First-principles data

| formula | case | functional | remark | result |
|---|---|---|---|---|
| (0001) surface of ruthenium with every fcc hollow occupied by one hydrogen atom | surface Ru atom (bonded to H and 12 Ru; 2.1 Å below the adsorbate-free surface's top heavy atom; one of 3 alike) beside adsorbed atomic S, surface concentration Γ = 0.99 nm⁻² | r2SCAN on r2SCAN+rVV10 geometries | - | initial-state Bader charge of Ru (no core hole) 0.04 e; Bader charge of Ru with the core hole (hole charge included) -0.26 e |
| Ru interstitial in a-Zn2SiO4 | charge state +2, averaged over cells | r2SCAN | a learned potential made the glass | Bader charge of ruthenium (Ru) at the saddle point of the diffusion hop 1.07 e; transition-state total magnetic moment for migration 2 μ_B; nearest-neighbour distance of Ru at the migration saddle point 1.98 Å; strain energy of the glass at the transition state of migration 3.47 eV |